Computed values

CuAu-ordered Ga2AsP in P-4m2; PBEsol (remark: doubtful: it includes the strain energy of another functional's geometry); energy of mixing from GaP and GaAs in the F-43m structure: 7.794 meV/atom
Ga4AsP3 in P-43m, no. 215; GFN1-xTB (tight binding); energy of mixing from GaP and GaAs in the F-43m structure: -15.82 meV/atom
Ga4As3P in P-43m; WC; energy of mixing from GaP and GaAs in the F-43m structure: 5.154 meV/atom